Simulation summary

When the Be<sub>Ti</sub> defect in tetragonal perovskite BaTiO<sub>3</sub> (using elemental reference phases for the atomic chemical potentials) is calculated with r2SCAN with HSE06 band edges (remark: the perfect host is probably unstable at 0 K; not checked against measurements), the ΔH<sub>f</sub> (E<sub>F</sub> = E<sub>VBM</sub> + E<sub>g</sub>/2) is 5.42 eV and the favoured charge state with the Fermi energy at the middle of the band gap is -2 e.
We ran r2SCAN-D4/SMD//B3LYP-D4 on the aqueous cleavage of the Al-O bond of Al(OH)2(H2O)-OAl(OH)2(H2O) (a cluster model of Al2O3) by HBr (3 further explicit waters, etchant at 1 mol/L, its parts already together, direct path with no adduct) (remark: this method missed its lab check; includes the metal's uptake of water; the metal may hold too few waters; forms with a further bridge, which can be much lower, were left out) and found that its complexation free energy at 25 °C (reactant complex minus separated reactants) is -47.0 kJ mol⁻¹ and its Gibbs free energy of the product complex relative to the separated reactants at 25 °C is -15.0 kJ mol⁻¹.